tetragonal CrPd5Se [#123] | r²SCAN | nearest neighbours (Pd–Se) 2.55 Å | nearest neighbours (Cr–Pd) 2.77 Å | nearest neighbours (Pd–Pd) 2.77 Å